How well do first-principles methods describe Ag3Sn (P63/mmc)?

Lattice constant a
- calculated, r2SCAN: 6.035 Å
- experiment: 2.98 Å (hcp)